Computed values

[DFT (r2SCAN)] NbMo₃As₆ in Cm, #8: mean distance from Mo to its 6 nearest neighbours = 2.566 Å, mean distance from Nb to its 6 nearest neighbours = 2.622 Å
[DFT (r2SCAN)] Ta4MoRuC2N4 in Cm: mean distance from Mo to its 6 nearest neighbours = 2.168 Å, mean distance from Ru to its 6 nearest neighbours = 2.265 Å